formula; system; theory; remark; relative energy of interstitial H, referenced to the most stable H state there [eV]
H diffusion along the coincidence interface of Ru(0001) with Al-terminated α-Al2O3(0001); 3:1 supercell match, relative rotation 30°, with the strain (-1.6% and -1.6%) applied to Al2O3; GGA-PBEsol; "the same calculation in r2SCAN missed its lab check; an idealized interface; some host atoms leave their sites in the lowest form; the cell's two interfaces act on each other across the thin layer"; 0.00